Crystal  Space group  Case  measured  Functional  Result
Ag2 O6 Os1  P42/mnm  -  -  GGA-PBEsol  magnetic moment per atom 0.00 μ_B/atom
Ge1 N32 Sc35  P4/mmm  -  -  r²SCAN  elongation of the Wulff shape 1; particle flatness (Wulff model) 1.14; percentage area of the main crystallographic form in the equilibrium habit 62 %; weighted surface energy of the Wulff shape 1.27 J/m2; 5 nm particle formation energy -1.938 eV per atom; sphericity of the Wulff shape 0.81
NiWO4  P2/c  -  -  r2SCAN+U+rVV10  theoretical density 7.99 g/cm^3; energy relative to competing phases -73 meV per atom
B1 Ni10 Pd6  Im-3m  -  -  r²SCAN  theoretical density 9.94 g/cm^3; energy relative to competing phases 130 meV per atom; E_coh 4.50 eV per atom; density of states at the Fermi level 1.07 per eV per atom
ordered Mg0.5Cd0.5S  P-4m2  -  -  r²SCAN  enthalpy of formation -1.23 eV per atom
Ag2 Mo1 O4  Fddd  -  Ag2 Mo1 O4 (Fd-3m): formation enthalpy -206.6 kcal/mol (298 K)  r²SCAN  enthalpy of formation -1.30 eV per atom
Au1 Ba1 Si1  P63/mmc  -  -  r²SCAN  magnetic moment per atom 0.00 μ_B/atom
Hf12 O23  P1  (011)-oriented surface  -  r²SCAN  γ_surf 1.39 J/m2
Cu1 La12 Mg5 O36 Pt5 Ta1  P-1  -  -  HSE  computed energy gap 2.18 eV
Ni2 Sb1 Te1  P-6m2  -  -  GGA-PBEsol  theoretical density 8.81 g/cm^3; energy relative to competing phases 13 meV per atom; density of states at the Fermi level 0.61 per eV per atom
Ca9CdSiAs10  P-6  -  -  r2SCAN+rVV10  largest atomic magnetic moment 0.64 Bohr magnetons; saturation magnetisation μ_0M_s 0.04 T; unsigned degree of spin polarisation at EF 28 %; energy of the lowest non-ferromagnetic order relative to the ferromagnetic state 10 meV per magnetic atom
Cu3 Nb1 Po4  P-43m  -  -  r²SCAN  modulus of elasticity in shear 20 GPa; Young's modulus (Y) 49 GPa